DFT results

We ran PBEsol+DMFT on orthorhombic intermetallic AgNi$_2$Pd$_2$Sn (space group Imm2, #44) and found that its largest screened d-shell local moment in the paramagnetic phase is 0.566 μ_B, its max. d-shell μ$_{inst}$ is 1.022 μ_B and its ratio of the quasiparticle effective mass to the band mass is 2.927. We ran PBEsol+DMFT on a Zr-for-Hf substitution (Zr$_{\mathrm{Hf}}$) in tetragonal Co$_2$HfSi$_2$ (cobalt hafnium silicide) (space group I4/mmm, #139) (substituted fraction x = 1/5) and found that its largest screened d-shell local moment in the paramagnetic phase is 0.128 μ_B and its max. d-shell μ$_{inst}$ is 1.349 μ_B. We ran PBEsol+DMFT on rhombohedral intermetallic ZrNbFe$_3$Co (space group R3m, #160) (remark: not the ground state) and found that its largest screened d-shell local moment in the paramagnetic phase is 0.645 μ_B, its max. d-shell μ$_{inst}$ is 1.913 μ_B and its ratio of the quasiparticle effective mass to the band mass is 1.760. We ran PBEsol+DMFT on a neutral Sr vacancy in SrCr2As2 (space group I4/mmm) (25-atom cell) (remark: not the ground state) and found that its largest screened d-shell local moment in the paramagnetic phase is 3.122 μ_B and its max. d-shell μ$_{inst}$ is 3.486 μ_B. When orthorhombic MgVO$_3$ (magnesium vanadium oxide) (space group Cmcm, #63) is calculated with PBEsol+DMFT, the largest screened d-shell local moment in the paramagnetic phase is 1.015 μ_B and the max. d-shell μ$_{inst}$ is 1.585 μ_B. When Ti3VCo4 (space group P4/mmm) is calculated with PBEsol+DMFT, the largest screened d-shell local moment in the paramagnetic phase is 0.668 μ_B, the max. d-shell μ$_{inst}$ is 2.045 μ_B and the ratio of the quasiparticle effective mass to the band mass is 1.889. When I substituting for S (site 4 of 4) in V2TaMoS8 (space group Pmm2) (1 in 16) is calculated with PBEsol+DMFT, the largest screened d-shell local moment in the paramagnetic phase is 0.478 μ_B and the max. d-shell μ$_{inst}$ is 1.854 μ_B. We ran PBEsol+DMFT on rhombohedral barium cobaltite (space group R-3m, #166) and found that its largest screened d-shell local moment in the paramagnetic phase is 0.997 μ_B and its max. d-shell μ$_{inst}$ is 1.627 μ_B. We ran PBEsol+DMFT on the (101) surface of tetragonal VMo$_4$Si$_3$ (vanadium molybdenum silicide) (space group I4/mcm, #140) (thickness t = 4.3 Å) and found that its largest screened d-shell local moment in the paramagnetic phase is 0.178 μ_B, its max. d-shell μ$_{inst}$ is 1.847 μ_B and its ratio of the quasiparticle effective mass to the band mass is 1.139. When Fe11Si5 (space group Pm-3m) is calculated with PBEsol+DMFT, the largest screened d-shell local moment in the paramagnetic phase is 2.347 μ_B and the max. d-shell μ$_{inst}$ is 2.609 μ_B. We ran PBEsol+DMFT on Ir substituting for Rh in Mg2RhAl3 (space group R-3m) (25% Ir) and found that its largest screened d-shell local moment in the paramagnetic phase is 0.000 μ_B and its max. d-shell μ$_{inst}$ is 1.045 μ_B. When ErCrO3 (space group Pnma) is calculated with PBEsol+DMFT, the largest screened d-shell local moment in the paramagnetic phase is 2.868 μ_B and the max. d-shell μ$_{inst}$ is 3.020 μ_B.